Simulation summary

With Boltzmann equation in PET-MAD, on a structure that the potential relaxed and DFT didn't, we obtain for Mg2ZnAsP [No. 142] (temperature: 300) a wave-like tunneling fraction of κL at 300 K from the Boltzmann transport equation with a machine learning potential of 31.92 %, a τ_4ph⁻¹/τ_tot⁻¹ for heat-carrying phonons at T = 300 K (machine-learned potential, Boltzmann equation) of 7.4 %, a κ-weighted median phonon MFP (MLIP, BTE, 300 K) of 32.5 nm, a MLIP lattice thermal conductivity in the a direction at 300 K from the phonon BTE of 1.25 W/m-K, a lattice contribution to the thermal conductivity along b at 300 K (Boltzmann transport, ML interatomic potential) of 1.25 W/m-K and a phonon thermal conductivity along the c axis at 300 K from the BTE with an ML potential of 0.87 W/m-K.
With Boltzmann equation in PET-MAD, on a structure that the potential relaxed and DFT didn't, we obtain for Cu2O [No. 224] (temperature: 300) a wave-like tunneling fraction of κL at 300 K from the Boltzmann transport equation with a machine learning potential of 5.97 %, a τ_4ph⁻¹/τ_tot⁻¹ for heat-carrying phonons at T = 300 K (machine-learned potential, Boltzmann equation) of 27.6 %, a κ-weighted median phonon MFP (MLIP, BTE, 300 K) of 6.4 nm, a MLIP lattice thermal conductivity in the a direction at 300 K from the phonon BTE of 4.23 W/m-K, a lattice contribution to the thermal conductivity along b at 300 K (Boltzmann transport, ML interatomic potential) of 4.23 W/m-K and a phonon thermal conductivity along the c axis at 300 K from the BTE with an ML potential of 4.23 W/m-K. Experimentally, it has a thermal conductivity of 5.58 W/(m K) (cuprite, 299 K) and a thermal conductivity of 0.0558 W/(cm K), or 5.58 W/(m K) (299.6 K, 99.96% pure, large single crystal).
Calculations on La2Hf2O7 [No. 227] (temperature: 300) with Boltzmann equation in PET-OMat, on a structure that the potential relaxed and DFT didn't yield a wave-like tunneling fraction of κL at 300 K from the Boltzmann transport equation with a machine learning potential of 30.00 %, a τ_4ph⁻¹/τ_tot⁻¹ for heat-carrying phonons at T = 300 K (machine-learned potential, Boltzmann equation) of 15.0 %, a κ-weighted median phonon MFP (MLIP, BTE, 300 K) of 12.3 nm, a MLIP lattice thermal conductivity in the a direction at 300 K from the phonon BTE of 2.06 W/m-K, a lattice contribution to the thermal conductivity along b at 300 K (Boltzmann transport, ML interatomic potential) of 2.06 W/m-K and a phonon thermal conductivity along the c axis at 300 K from the BTE with an ML potential of 2.06 W/m-K.
Calculations on Be3N2 [No. 60] (temperature: 300) with Boltzmann equation in PET-MAD, on a structure that the potential relaxed and DFT didn't yield a wave-like tunneling fraction of κL at 300 K from the Boltzmann transport equation with a machine learning potential of 14.86 %, a τ_4ph⁻¹/τ_tot⁻¹ for heat-carrying phonons at T = 300 K (machine-learned potential, Boltzmann equation) of 6.3 %, a κ-weighted median phonon MFP (MLIP, BTE, 300 K) of 13.7 nm, a MLIP lattice thermal conductivity in the a direction at 300 K from the phonon BTE of 11.28 W/m-K, a lattice contribution to the thermal conductivity along b at 300 K (Boltzmann transport, ML interatomic potential) of 13.46 W/m-K and a phonon thermal conductivity along the c axis at 300 K from the BTE with an ML potential of 8.47 W/m-K.
Calculations on KMgAs [No. 129] (temperature: 300) with Boltzmann equation in PET-MAD, on a structure that the potential relaxed and DFT didn't yield a wave-like tunneling fraction of κL at 300 K from the Boltzmann transport equation with a machine learning potential of 1.86 %, a τ_4ph⁻¹/τ_tot⁻¹ for heat-carrying phonons at T = 300 K (machine-learned potential, Boltzmann equation) of 13.4 %, a κ-weighted median phonon MFP (MLIP, BTE, 300 K) of 24.1 nm, a MLIP lattice thermal conductivity in the a direction at 300 K from the phonon BTE of 5.60 W/m-K, a lattice contribution to the thermal conductivity along b at 300 K (Boltzmann transport, ML interatomic potential) of 5.60 W/m-K and a phonon thermal conductivity along the c axis at 300 K from the BTE with an ML potential of 1.81 W/m-K.
Calculations on Ba11AlSb3As6 [No. 45] (temperature: 300) with Boltzmann equation in PET-MAD, on a structure that the potential relaxed and DFT didn't yield a wave-like tunneling fraction of κL at 300 K from the Boltzmann transport equation with a machine learning potential of 68.77 %, a τ_4ph⁻¹/τ_tot⁻¹ for heat-carrying phonons at T = 300 K (machine-learned potential, Boltzmann equation) of 12.8 %, a κ-weighted median phonon MFP (MLIP, BTE, 300 K) of 4.9 nm, a MLIP lattice thermal conductivity in the a direction at 300 K from the phonon BTE of 0.32 W/m-K, a lattice contribution to the thermal conductivity along b at 300 K (Boltzmann transport, ML interatomic potential) of 0.27 W/m-K and a phonon thermal conductivity along the c axis at 300 K from the BTE with an ML potential of 0.30 W/m-K.
Calculations on RbCu2TaTe4 [No. 40] (temperature: 300) with Boltzmann equation in PET-MAD, on a structure that the potential relaxed and DFT didn't yield a wave-like tunneling fraction of κL at 300 K from the Boltzmann transport equation with a machine learning potential of 21.08 %, a τ_4ph⁻¹/τ_tot⁻¹ for heat-carrying phonons at T = 300 K (machine-learned potential, Boltzmann equation) of 16.8 %, a κ-weighted median phonon MFP (MLIP, BTE, 300 K) of 7.0 nm, a MLIP lattice thermal conductivity in the a direction at 300 K from the phonon BTE of 0.28 W/m-K, a lattice contribution to the thermal conductivity along b at 300 K (Boltzmann transport, ML interatomic potential) of 0.19 W/m-K and a phonon thermal conductivity along the c axis at 300 K from the BTE with an ML potential of 0.59 W/m-K.
With Boltzmann equation in PET-MAD, on a structure that the potential relaxed and DFT didn't, we obtain for Ta2OsIrSnSb [No. 160] (temperature: 300) a wave-like tunneling fraction of κL at 300 K from the Boltzmann transport equation with a machine learning potential of 0.50 %, a τ_4ph⁻¹/τ_tot⁻¹ for heat-carrying phonons at T = 300 K (machine-learned potential, Boltzmann equation) of 3.4 %, a κ-weighted median phonon MFP (MLIP, BTE, 300 K) of 64.2 nm, a MLIP lattice thermal conductivity in the a direction at 300 K from the phonon BTE of 15.28 W/m-K, a lattice contribution to the thermal conductivity along b at 300 K (Boltzmann transport, ML interatomic potential) of 15.28 W/m-K and a phonon thermal conductivity along the c axis at 300 K from the BTE with an ML potential of 14.94 W/m-K.
With Boltzmann equation in PET-MAD, on a structure that the potential relaxed and DFT didn't, we obtain for K4Ga4Ge19 [No. 218] (temperature: 300) a wave-like tunneling fraction of κL at 300 K from the Boltzmann transport equation with a machine learning potential of 9.65 %, a τ_4ph⁻¹/τ_tot⁻¹ for heat-carrying phonons at T = 300 K (machine-learned potential, Boltzmann equation) of 10.5 %, a κ-weighted median phonon MFP (MLIP, BTE, 300 K) of 94.9 nm, a MLIP lattice thermal conductivity in the a direction at 300 K from the phonon BTE of 3.00 W/m-K, a lattice contribution to the thermal conductivity along b at 300 K (Boltzmann transport, ML interatomic potential) of 3.00 W/m-K and a phonon thermal conductivity along the c axis at 300 K from the BTE with an ML potential of 3.00 W/m-K.